gas-phase dissociative electron attachment e⁻ + AlCl2(NEt2) → AlCl2 + NEt2⁻ by ωB97M-V//ωB97X-D3(BJ) (remark: not checked against measurements) → thermodynamic energy threshold E_thr at 0 K 3.35 eV
β-Si3N4 (P63/m), interstitial H next to interstitial H, charge 0, C3h symmetry by HSE06 at r²SCAN's lattice → length of the defect's H-H bond 0.737 angstrom
Mg-Hf co-doped wurtzite AlN with 8.33% Mg and 8.33% Hf on the cation sites, (0001) film, in-plane biaxial strain 0%, a single quasi-random Al40Mg4Hf4N48 configuration by r²SCAN+rVV10 → average Bader charge per Al atom 2.50 e, average Bader charge per Mg atom 1.69 e, average Bader charge per Hf atom 2.33 e, average Bader charge per N atom -2.42 e
CH3OH(ads) → CH3O(ads) + H(ads) on Si-terminated Mo5Si3(110) by r²SCAN+rVV10//rev-vdW-DF2 (remark: the same calculation in rev-vdW-DF2 missed its lab check) → barrier height from the adsorbed reactant to the transition state 0.49 eV, E_TS relative to the gas-phase reactant -0.28 eV